[r2SCAN+rVV10] BaPt₂Bi₂ in P2₁/m, #11: net magnetization = 0.0 Bohr magnetons per atom
[r2SCAN meta-GGA] L10 VIr in P4/mmm: net magnetization = 0.0 Bohr magnetons per atom
[r2SCAN meta-GGA] Ti2O3(OH)2·2H2O in C2/m: net magnetization = 0.0 Bohr magnetons per atom
[r2SCAN meta-GGA] LaY₂Ni₂ in Cmmm, #65: net magnetization = 0.0 Bohr magnetons per atom
[r2SCAN meta-GGA] SrLuScO₄ in Cmc2₁, #36: net magnetization = 0.0 Bohr magnetons per atom
[r2SCAN meta-GGA] Ca₂IrSiI in R3m, #160: net magnetization = 0.0 Bohr magnetons per atom
[r2SCAN+rVV10] GaS in C2/m: net magnetization = 0.0 Bohr magnetons per atom
[r2SCAN meta-GGA] trisodium yttrium hexafluoride in Pna2₁, #33: net magnetization = 0.0 Bohr magnetons per atom